Computed values

Task: estimate the HSE03 result for a sheet of CdTiCl6.
Answer: ionization energy 8.58 eV